Calculated properties

Q: What does PBEsol give for tetragonal NaLiCu2Se2 [P4mm]?
A: The elastic constant C13 is 27.46 GPa, the elastic constant C33 is 36.57 GPa, the elastic constant C44 is 17.34 GPa and the Poisson's ratio (Hill average) is 0.287.

Task: estimate the PBEsol result for trigonal Cd2HgSe2S [P3m1] (remark: doubtful).
Answer: elastic constant C13 39.15 GPa, elastic constant C33 85.82 GPa and elastic constant C44 13.47 GPa

Task: estimate the PBEsol result for Ga5P4Sb [I-4m2].
Answer: elastic constant C13 53.78 GPa, elastic constant C33 119.8 GPa and elastic constant C44 57.37 GPa

Q: What does PBE+D3(BJ) give for hexagonal ordered In0.5Ga0.5Se [P6_3mc]?
A: The elastic constant C13 is 11.14 GPa, the elastic constant C33 is 38.26 GPa and the elastic constant C44 is 8.96 GPa.

Task: estimate the PBE result for rhombohedral Hf2CO [R-3m].
Answer: elastic constant C13 125.7 GPa, elastic constant C33 323.6 GPa, elastic constant C44 112.2 GPa, Poisson's ratio (Hill average) 0.268, longitudinal speed of sound in a polycrystal 5.248 km/s and transverse speed of sound in a polycrystal 2.957 km/s

Q: What does PBE give for HfZrNi2Sn2 [R3m]?
A: The elastic constant C13 is 77.73 GPa, the elastic constant C33 is 217.8 GPa and the elastic constant C44 is 78.72 GPa.

Task: estimate the PBE+D3(BJ) result for hexagonal ordered GaTe0.5Se0.5 [P6_3mc].
Answer: elastic constant C13 11.02 GPa, elastic constant C33 38.16 GPa and elastic constant C44 9.56 GPa

Task: estimate the PBE result for trigonal Fe2PtNi9 [P-3m1].
Answer: elastic constant C13 115.1 GPa, elastic constant C33 364.9 GPa, elastic constant C44 78.48 GPa and largest spin moment on one atom 2.932 μB